We ran DFT-PBEsol on Be substituting for Ge in hexagonal-diamond Ge (P63/mmc) (6.25% Be) and found that its 589 nm reflectivity is 42.93 %, its real refractive index (589 nm) is 4.441, its extinction coefficient κ (λ = 589 nm) is 1.234, its real refractive index (193 nm) is 0.840 and its extinction coefficient κ (λ = 193 nm) is 2.485.

When a neutral Ti-on-Ge antisite in HfTiGe (P4/nmm) (24-atom cell) is calculated with SCAN+rVV10, the mean density of states in a window of roughly ±0.4 eV centred on E_F is 0.797 states/eV per atom.

We ran DFT-PBEsol on ordered CdS₀.₂Te₀.₄Se₀.₄ (Cm, monoclinic) and found that its mean density of states in a window of roughly ±0.4 eV centred on E_F is 0.253 states/eV per atom.

When substitutional Sc on the W site (site 3 of 3) in ordered W₀.₇₅Mo₀.₂₅S₀.₅Te₁.₅ (Pmm2, orthorhombic) (sublattice concentration 1/6) is calculated with hybrid DFT (HSE06) (remark: doubtful: it includes the strain energy of another functional's geometry), the substitutional energy is -0.62 eV.

In experiments on undoped TiS2 (C6 (CdI2 type), P-3m1), the optical gap is 0.7 eV (298 K, near-stoichiometric, slightly Ti-rich). We ran hybrid DFT (HSE06) on substitutional Te on the Ti site in TiS₂ (I4₁/amd, tetragonal) (sublattice concentration 1/8) and found that its calculated maximum gap around the Fermi energy is 0.249 eV and its calculated E_gap (HOMO-LUMO) is 0.249 eV.

We ran DFT-PBEsol on Au substituting for Ag in AgCuCdGeSe4 (I-4) (1 in 4) and found that its substitutional energy is 0.42 eV.

We ran DFT (r2SCAN) on substitutional Sc on the Ti site in IrTiSi (Pnma, orthorhombic) (sublattice concentration 1/8) and found that its a is 6.282 Å, its cell parameter along the b axis is 3.875 Å, its unit cell dimension c is 7.214 Å, its average distance from the dopant site to its 11 nearest neighbors is 2.838 Å and its per-atom volume change ΔV/V_0 is 1.212 %.

When ordered K₀.₅Na₀.₅MgBi (P4mm, tetragonal) is calculated with PET-MAD-S 1.6+D3(BJ) (machine-learned potential), the Hill-averaged shear modulus G_H is 14.33 GPa, the Hill-averaged Young's modulus is 36.14 GPa, the C11 is 58.58 GPa, the C12 is 5.09 GPa, the C13 is 15.28 GPa and the C33 is 39.16 GPa.

We ran hybrid DFT (HSE06) on the (101) surface of PdAuIn4 (P4/mmm) (11.1 Å film) and found that its E_vac − E_F is 4.03 eV.

When NiCoMn₂ (I4̄m2, tetragonal) is calculated with hybrid DFT (HSE06), the magnetic moment per atom is 2.52 μB/atom.

When substitutional Ti on the Sc site (8-fold site) in Ga₂ZnAgSc₄ (R3̄m, rhombohedral) (sublattice concentration 1/16) is calculated with r2SCAN+D3(BJ), the substitutional energy is 0.59 eV.

We ran MACE-MPA-0 (machine-learned potential) on Ni₂RhW (P4/mmm, tetragonal) and found that its average volume per atom is 12.9 Å3/atom.